DFT results

gaseous S2F10⁻ (doublet, anion of: disulfur decafluoride) was studied in ωB97X-D3(BJ), where its r_min(S–F bond) equals 1.596 Å, its largest bond distance r(S–F) equals 1.657 Å and its separation between the sulfur atoms equals 2.682 Å.